First-principles data

CsCdScO3 (Cmcm) by r2SCAN meta-GGA => nearest neighbours (Sc–O) 1.92 Å, nearest neighbours (Cd–O) 2.19 Å, nearest neighbours (Cs–O) 2.98 Å
YPtGa4 (Cmcm) by r2SCAN meta-GGA => shear modulus 44.9 GPa, Young's modulus 117 GPa, Poisson ratio 0.31, density 8.60 g/cm³, hydrostatic bulk modulus 101 GPa, universal anisotropy index 0.58
NpAl3 (Pm-3m) by r2SCAN meta-GGA => states at the Fermi level 0.48 per eV per atom
Zr5MnSb2 (I4/mcm) by r2SCAN meta-GGA => electrons per atom (filled shells, Zr 4d) 3.2, band centre from the Fermi level (filled shells, Zr 4d) -1.64 eV, electrons per atom (filled shells, Mn 3d) 5.5, band centre from the Fermi level (filled shells, Mn 3d) -2.88 eV, electrons per atom (filled shells, Sb 5s) 1.5, band centre from the Fermi level (filled shells, Sb 5s) -10.22 eV